Simulation summary

crystal & space group & case & method & result \\
\hline
Ir & Fm-3m & solute Ru on the (111) surface, unreconstructed, with the B step (close-packed, with a triangular microfacet), on the vicinal (332) surface with terraces 12.5 Å wide, one Ru per 8.1 Å of step, with Ru as an adatom on the terrace, in an fcc hollow & DFT (PBEsol) & height above the unrelaxed terrace 1.74 Å; shortest Ru-Ir distance 2.39 Å \\
cubic Rh & Fm-3m & manganese as a solute on the (111) face, manganese adatom in a threefold fcc hollow of the terrace, coverage of one atom per 8.0 Å of step, on unreconstructed vicinal (332) with terraces of width 12.3 Å and close-packed B steps exposing triangular microfacets & DFT (PBEsol) & height above the unrelaxed terrace 1.85 Å; shortest Mn-Rh distance 2.46 Å \\